First-principles data

Calculations on AuIn2 (Fm-3m) (+3% equibiaxial strain in (111), other strain components zero) with RPBE yield a lowest zone-center optical phonon frequency (negative if imaginary) of 86.99 cm^-1.